First-principles data

Crystal & Symmetry & Theory & Volume [Å³ per atom] \\
\hline
Ba-La-Co-Cu compound Ba$_3$La$_6$CoCu$_2$ & No. 162 & r2SCAN meta-GGA & 39.0 \\
ZrNiGe (zirconium nickel germanide) & No. 186 & DFT (PBEsol) & 15.5 \\
Mg-Sc-In compound MgSc$_3$In$_2$ & No. 164 & r2SCAN+D3(BJ) & 21.9 \\
MgHg$_3$S$_4$ (magnesium mercury sulfide) & No. 215 & r2SCAN meta-GGA & 25.2 \\